With RPBE//rev-vdW-DF2, we obtain for NH3* decomposition to NH2* and H* on the (10-15) face of ruthenium carrying 1.8 acetylacetonate groups per square nanometer (1.69 nm² cell, acac: acetylacetonate) (remark: any barrier to entering the layer is left out) an apparent activation energy relative to the gas-phase reactant of 0.41 eV.